The Cu_Ru-O_i pair in cubic ruthenium monoaluminide (Pm-3m, No. 221) (CsCl-type structure, 108-site supercell, separation 3.72 Å, 1 shared host neighbour, O with 2 Al and 4 Ru neighbours) was studied in r²SCAN, where its change in total relaxation volume on association of the two defects equals -0.1 Å³, its largest shift in position of any host atom equals 0.33 Å, its net Bader charge of copper equals -0.81 e, its closest Cu-Al contact equals 2.49 Å, its off-centre shift of copper relative to its lattice site equals 0.05 Å and its net Bader charge of oxygen equals -1.42 e.
The interstitial O-O pair in cubic molybdenum (Im-3m, No. 229) (108-site cell, pair separation 2.45 Å, no common host neighbours, 4 Mo neighbours per O) was studied in r²SCAN, where its change in total relaxation volume on association of the two defects equals 1.6 Å³, its largest shift in position of any host atom equals 0.32 Å, its net Bader charge of oxygen equals -1.23 e and its closest O-Mo contact equals 1.94 Å.